LAK on r2SCAN geometries run on a-Ga-Zn-O (cation ratio Ga:Zn = 1:2), O atom (bonded to 4 Zn; 2.80 Å from the defect) at an O vacancy holding one H (charge +1; as H on metal; the missing O was bonded to 1 Ga and 3 Zn; nearest metals Ga at 1.9 Å, Zn at 2.0 Å, Zn at 2.5 Å, Zn at 2.6 Å and Zn at 3.5 Å) (remark: such values missed their lab check; a learned potential made the glass) finished: nuclear quadrupole coupling constant C_Q of ¹⁷O = -1.59 MHz